DFT results

r2SCAN molecular dynamics predicts that the recoil ejection of Al from the surface of surface obtained by adding 6.7 Cl atoms per nm² to bare Al(110) (Al given 8.192 eV along the outward surface normal, 7 Al-Al and 2 Al-Cl bonds to the rest of the surface, Δz = 2.08 Å below the highest atom, 0.90 nm² cell, 0 K, single run) has a gain in potential energy (at 143.04 fs) of 5.88 eV, a gain in potential energy (at 162.52 fs) of 5.14 eV and a gain in potential energy (at 188.38 fs) of 6.09 eV.
r2SCAN molecular dynamics gives the recoil ejection of MoO from the surface of monolayer of MoS2, then modified (S replaced by 2 O: 2.9 per nm²) (MoO given 9.188 eV along the outward surface normal as one unit, bound to the surface by 1 Mo-S and 3 Mo-O bonds, Mo 1.53 Å beneath the top atom, 1.40 nm² cell, T = 0 K, one MD run) a gain in potential energy (at 148.9 fs) of 6.41 eV, a gain in potential energy (at 184.9 fs) of 6.61 eV, a gain in potential energy (at 232.89 fs) of 6.73 eV and a gain in potential energy (at 274.89 fs) of 6.69 eV.